Calculated properties

crystal & space group & case & method & remark & energy difference ΔE with respect to the Imm2 ordered configuration [meV per atom] \\
\hline
Cd2SnZn2Te5 & Cc & - & r²SCAN & - & -5.084 \\
Pb$_2$CdS$_2$Se & Immm & - & HSE & - & 7.254 \\
CsBH$_2$F$_2$ & P$\bar{4}$m2 & 0% unlike-species pairs, Pmm2 ordering & SevenNet-l3i5 (machine-learned potential) & - & -6.534 \\
Ag3Pd5 & C2/m & C2/m order with 46% unlike pairs & rev-vdW-DF2 & doubtful: it includes the strain energy of another functional's geometry & -9.686 \\